DFT results

| Formula | Symmetry | Case | Method | Remark | Work function [eV] |
|---|---|---|---|---|---|
| WFe2Al | Fm-3m | (110) surface, 8.3 Å film | vdW-DF | not the ground state | 4.62 |